Computed values

r2SCAN+rVV10 gives the reaction N-H* + InMe3 → N-InMe2* + CH4 (first ligand exchange) on amorphous Si3N4 with 4.3 NH2 and 4.3 NH per nm² (lateral cell size 1.16 nm²) (remark: one patch of a glass that a learned potential made) a net Hirshfeld charge on the reacting H centre at the saddle point of 0.04 e, a net Hirshfeld charge on the reacting In centre at the saddle point of 0.53 e and a net Hirshfeld charge on the reacting C centre at the saddle point of -0.26 e.